Calculated properties

Formula, Space group, Method, Intraband plasma frequency [eV], RMS Fermi velocity [×10⁵ m/s], ρ0 × λ [×10⁻¹⁶ Ω m²], Lowest Drude plasma frequency [eV], Largest principal value of ωp [eV], Resistivity × MFP along the best axis [×10⁻¹⁶ Ω m²]
Nb2PtSn, "P4/mmm, No. 123", DFT-r2SCAN, 4.95, 5.00, 10.9, 3.51, 5.54, 8.83